First-principles data

## ordered Sc0.4In0.2Al0.2Ga0.2N (space group Cm, monoclinic)
r²SCAN+D3(BJ)-ATM results
one-third of the trace of the high-frequency dielectric tensor: 7.566
long-wavelength index of refraction (isotropic average): 2.751

## BaSrMgB2S6 (space group Cm, monoclinic)
PBEsol results
one-third of the trace of the high-frequency dielectric tensor: 5.369
long-wavelength index of refraction (isotropic average): 2.317

## Ba2CaS3 (space group P-3m1, trigonal)
PBEsol results
one-third of the trace of the high-frequency dielectric tensor: 5.162
long-wavelength index of refraction (isotropic average): 2.272
birefringence Δn (ne − no): 0.016

## SrSnS3 (space group Pnma)
PBEsol results
remark: doubtful
one-third of the trace of the high-frequency dielectric tensor: 9.846
long-wavelength index of refraction (isotropic average): 3.138

## Cs5AgI4 (space group I4/mmm, tetragonal)
PBEsol results
remark: doubtful: differences from other cells or methods may come from unequal k-meshes, smearings or other settings
one-third of the trace of the high-frequency dielectric tensor: 3.225

## K4Na3AgO4 (space group I-42m, tetragonal)
r2SCAN results
one-third of the trace of the high-frequency dielectric tensor: 3.325
long-wavelength index of refraction (isotropic average): 1.824
birefringence Δn (ne − no): 0.012

## SrMg2H6 (space group P-31m, trigonal)
r²SCAN+D4 results
one-third of the trace of the high-frequency dielectric tensor: 3.352
long-wavelength index of refraction (isotropic average): 1.831
birefringence Δn (ne − no): -0.038

## ordered ZnS0.6Te0.4 (space group I-4m2, tetragonal)
PBEsol results
remark: doubtful
one-third of the trace of the high-frequency dielectric tensor: 7.504
κl,avg (300 K): 8.285 W/m-K
lattice thermal conductivity perpendicular to the c axis at room temperature: 9.593 W/m-K
average lattice thermal conductivity of the isotopically pure crystal at room temperature: 8.573 W/m-K
long-wavelength index of refraction (isotropic average): 2.739

## MgHg2WN4 (space group I-42m)
PBEsol results
remark: doubtful
one-third of the trace of the high-frequency dielectric tensor: 8.957
long-wavelength index of refraction (isotropic average): 2.993

## NaIrSe2 (space group R3m)
PBEsol results
remark: doubtful
one-third of the trace of the high-frequency dielectric tensor: 12.90
κl,avg (300 K): 5.603 W/m-K
lattice thermal conductivity perpendicular to the c axis at room temperature: 7.787 W/m-K
c-axis component of the lattice thermal conductivity tensor at room temperature: 1.235 W/m-K
average lattice thermal conductivity of the isotopically pure crystal at room temperature: 5.660 W/m-K
long-wavelength index of refraction (isotropic average): 3.592

## ordered Sc0.5In0.5N (space group Pmma, orthorhombic)
PBEsol results
remark: doubtful
one-third of the trace of the high-frequency dielectric tensor: 7.479
long-wavelength index of refraction (isotropic average): 2.735

## Ca6HfSe5S3 (space group Fmm2, orthorhombic)
r2SCAN results
one-third of the trace of the high-frequency dielectric tensor: 4.990
long-wavelength index of refraction (isotropic average): 2.234

## NaCuC2 (space group P4/mmm, tetragonal), (110)-plane biaxial strain: -2%
r2SCAN results
remark: doubtful
one-third of the trace of the high-frequency dielectric tensor: 4.776
long-wavelength index of refraction (isotropic average): 2.185

## Cd2Sn3O8 (space group C2/m, monoclinic), under 4.5 GPa
r²SCAN+D3(BJ) results
one-third of the trace of the high-frequency dielectric tensor: 3.947
long-wavelength index of refraction (isotropic average): 1.987

## Ga2Al5P7 (space group Imm2, orthorhombic)
PBEsol results
one-third of the trace of the high-frequency dielectric tensor: 8.907
long-wavelength index of refraction (isotropic average): 2.984

## ScTaO4 (space group P21/c, monoclinic)
PBEsol results
one-third of the trace of the high-frequency dielectric tensor: 5.349
long-wavelength index of refraction (isotropic average): 2.313